* La2Bi4O8Te (P4/mmm, #123): r2SCAN+rVV10 average volume per atom 20.3 Å³ per atom
* magnesium cadmium telluride Mg4CdTe5 (P3m1, #156), (11-21) face: r2SCAN+rVV10 E_surf 0.47 J/m2
* Mo5TcGe6Si6 (P2/c, #13), H in an interstitial position: DFT (r2SCAN) binding energy of a single interstitial H atom -1.17 eV, change in cell volume induced by one extra hydrogen atom 3.4 Å^3, change in total magnetic moment of the cell on adding one H atom 0.00 Bohr magnetons
* rubidium silver telluride RbAg2Te2 (P21/m, #11): r2SCAN+rVV10 average volume per atom 28.5 Å³ per atom
* Pd5Au4Sn (P-4m2), (115) surface: DFT (r2SCAN) E_surf 1.15 J/m2
* CaCrTeO6 (P-31c, #163), (10-12) face: DFT (r2SCAN) E_vac − E_F 5.82 eV
* Ta13O33 (C2/m): DFT (r2SCAN) enthalpy of formation -3.03 eV/atom
* GaAl3O6 (R3), (11-20) surface: G0W0 from r2SCAN, with the vacuum from r2SCAN (remark: a learned potential puts a cut that couldn't be used 0.50 J/m² lower) IP (G0W0, most stable surface) 10.39 eV, E_vac − E_CBM (G0W0, most stable face) 2.27 eV
* Na2Sr4(O2)5 (C2/m, #12): DFT (r2SCAN) net magnetic moment μ 0.00 μ_B/atom
* Cs-Ag-Cd compound Cs2Ag7Cd8 (P-3, #147): r2SCAN+rVV10 net magnetic moment μ 0.00 μ_B/atom
* LuBeAl20B41 (P-6): DFT (r2SCAN) enthalpy of formation -0.06 eV/atom
* nickel zinc aluminum arsenide Ni15Zn12Al2As2 (R-3m, #166): DFT (r2SCAN) average volume per atom 12.5 Å³ per atom
* Li-Rh-Al compound LiRhAl2 (Cmcm, #63), (110) face: RPBE oxygen adsorption energy calculated with the RPBE functional -1.57 eV, ΔE_ads(H2O) at the RPBE level -0.54 eV, O adsorption energy minus H2O adsorption energy (RPBE) -1.03 eV
* Ti3C2Bi2 (P-3m1, #164), no spin: r2SCAN+rVV10 crystal density 8.10 g cm⁻³, atomization energy per atom 5.73 eV/atom, DOS at the Fermi level 0.351 per eV per atom
* titanium iridium nitride Ti26IrN27 (Fm-3m, #225), no spin: DFT (r2SCAN) average volume per atom 9.5 Å³ per atom
* cesium rhodium palladium telluride Cs6RhPd23Te12 (Immm, #71), (001) face: RPBE (remark: perhaps lowered by a distortion) E_surf 0.29 J/m2